CrCu₅ (space group P4/mmm)
functional: r2SCAN+rVV10
remark: not the ground state; doubtful: it includes the strain energy of another functional's geometry
formation enthalpy: 0.17 eV per atom

NaGeAs (space group P3m1)
functional: PET-OMat-S (machine-learned potential)
formation enthalpy: -0.27 eV per atom

Sr₄CoCuAg₂N₂ (space group I4/mmm)
functional: r²SCAN
formation enthalpy: -0.40 eV per atom

Sc₅AlN₆ (space group Pmmm)
functional: vdW-DF3-opt1
formation enthalpy: -2.07 eV per atom

ordered TaAs₀.₅P₀.₅ (space group Pmc2₁)
functional: r2SCAN+SOC
formation enthalpy: -0.72 eV per atom

GaAlB₂Sb₄ (space group Amm2)
functional: r²SCAN
formation enthalpy: 0.22 eV per atom

In₂CrN₃ (space group C2/m)
functional: optPBE-vdW
formation enthalpy: 0.12 eV per atom

Ga₅PBi₂Sb₂ (space group R3m)
functional: HSE06
remark: doubtful: it includes the strain energy of another functional's geometry
formation enthalpy: -0.15 eV per atom

MgTiZr₂C (space group P4/mmm)
functional: AM05
formation enthalpy: -0.35 eV per atom

Ga₄PAs₂Sb (space group Pmm2)
functional: r²SCAN
formation enthalpy: -0.39 eV per atom

ZrPdGeSi (space group Pmn2₁)
functional: HSE06
formation enthalpy: -0.67 eV per atom

CrAuTe₄ (space group P2/m)
functional: HSE06
remark: not the ground state
formation enthalpy: -0.28 eV per atom

TiAu₂Zn (space group Fm3̄m)
functional: r²SCAN
formation enthalpy: -0.38 eV per atom

Cd₆S₅Se (space group P3m1)
functional: PBEsol
formation enthalpy: -0.63 eV per atom

HfZrTiS₆ (space group P312)
functional: LDA
formation enthalpy: -1.60 eV per atom

TaSbV₂O₁₀ (space group Amm2)
functional: r²SCAN
formation enthalpy: -2.23 eV per atom